Compound  Symmetry  Method  Result
monoclinic AgScF₄  P2₁/c  DFT (r2SCAN)  field gradient Vzz (Ag) 11.9 ×10²¹ V/m²; field gradient's asymmetry (Ag) 0.51; field gradient Vzz (Sc) -3.98 ×10²¹ V/m²; field gradient's asymmetry (Sc) 0.15; quadrupole coupling size (Sc) 21.2 MHz; highest NQR line (Sc) 4.53 MHz
RbNa3Cu2As2  Pm  DFT (r2SCAN)  field gradient Vzz (Rb) -3.88 ×10²¹ V/m²; field gradient's asymmetry (Rb) 0.06; quadrupole coupling size (Rb) 12.5 MHz; highest NQR line (Rb) 6.27 MHz; field gradient Vzz (Cu) -8.61 ×10²¹ V/m²; field gradient's asymmetry (Cu) 0.21